Simulation summary

Formula & System & Method & Remark & Base-10 logarithm of the uptake rate on W(110) relative to SiOCH at 150 °C & Base-10 logarithm of the uptake rate on W(110) relative to SiOCH at 250 °C & Base-10 logarithm of the uptake rate on W(110) relative to SiOCH at 350 °C \\
\hline
bare W(110) vs. methylated amorphous SiO$_2$ standing in for SiOCH, σ(Si-CH$_3$) = 2.8 nm⁻², σ(OH) = 1.4 nm⁻² & initial uptake of tetrakis(dimethylamido)hafnium after the inhibitor butanal (100 Pa; a full layer wherever it stays), P$_{prec}$ = 10 Pa & transition-state theory on rev-vdW-DF2//r²SCAN+rVV10 (no better than guessing on published processes) & this method missed its lab check on sticking probabilities; first steps on ideal surfaces, not a film's selectivity; one patch of a glass that a learned potential made; the slab may have a lower form; this approach missed its lab check on selectivity; uptake on SiOCH may be too high; uptake on W(110) may be too high & -19.7 & -18.0 & -16.8 \\